[r2SCAN molecular dynamics] H-terminated Si(111) (initially one H per surface Si) with 0.9 H atoms per nm² replaced by F, recoil ejection of F from the surface, one trajectory with 6.639 eV imparted along the outward normal to the topmost atom, F, held to the surface by 1 F-Si bond, 1.15 nm² surface cell at 0 K: outward normal displacement of F at t = 6.88 fs = 0.53 Å, outward normal displacement of F at t = 15.17 fs = 1.06 Å, outward normal displacement of F at t = 24.17 fs = 1.52 Å, outward normal displacement of F at t = 36.17 fs = 2.01 Å, outward normal displacement of F at t = 51.17 fs = 2.53 Å
[r2SCAN molecular dynamics] F/TiN(100) at a coverage of 8.4 atoms/nm² on the initially bare surface, recoil ejection of F from the surface, one trajectory with 6.553 eV imparted along the outward normal to the topmost atom, F, held to the surface by 1 F-Ti bond, 0.71 nm² surface cell at 0 K: outward normal displacement of F at t = 6.92 fs = 0.53 Å, outward normal displacement of F at t = 15.3 fs = 1.06 Å, outward normal displacement of F at t = 24.01 fs = 1.50 Å, outward normal displacement of F at t = 36.91 fs = 2.03 Å, outward normal displacement of F at t = 52.22 fs = 2.57 Å
[r2SCAN molecular dynamics] Si0.5Ge0.5(100)-(2×1), with one H on each dimer atom, then modified (added HF: 0.8 per nm²), recoil ejection of F from the surface, kick along the outward normal to the F atom, which has 1 F-Si bond to the surface and lies 0.76 Å below the highest atom, 1.22 nm² cell at 0 K, one trajectory after a recoil of 8.212 eV: outward normal displacement of F at t = 6 fs = 0.54 Å, outward normal displacement of F at t = 12.54 fs = 1.07 Å, outward normal displacement of F at t = 18.66 fs = 1.50 Å, outward normal displacement of F at t = 27.06 fs = 2.01 Å, outward normal displacement of F at t = 37.56 fs = 2.53 Å, outward normal displacement of F at t = 49.56 fs = 3.00 Å
[r2SCAN molecular dynamics] fluorinated monoclinic HfO2(001), with 7.6 bridging F per nm², recoil ejection of F from the surface, outermost F atom with 2 F-Hf bonds to the surface, 8.735 eV recoil along the outward surface normal, 1.06 nm² cell, 0 K, single trajectory (remark: the fragment may still share charge with the slab where its flight was stopped): outward normal displacement of F at t = 55.83 fs = 3.56 Å